r2SCAN+D3(BJ)-ATM predicts that TaHfGe (space group I4/mmm, tetragonal) has a density of states within about 0.2 eV of the Fermi level of 0.376 states/eV per atom.